Simulation summary

Ge(001)–Ti5Ge3 interface; r2SCAN with HSE06 band edges; ΦBn 0.573 eV; ΦBp 0.0798 eV
Fm-3m TiN(100) on F-43m TiNiSn(110), fit 2; r2SCAN+rVV10 with HSE06 band edges (remark: this method failed a lab check: a barrier's change between two metals on one substrate); ΦBn 0.190 eV; ΦBp 0.405 eV
Fm-3m Au(100) on Imma BaPbO3(121); r2SCAN+rVV10 with HSE06 band edges (remark: this method failed a lab check: a barrier's change between two metals on one substrate); ΦBn -0.912 eV; ΦBp 1.43 eV
trigonal Ag2BaS2(0001) with a face-centered cubic Au(111) overlayer; r2SCAN+rVV10 with HSE06 band edges (remark: this method failed a lab check: a barrier's change between two metals on one substrate); ΦBn 1.04 eV; ΦBp 0.946 eV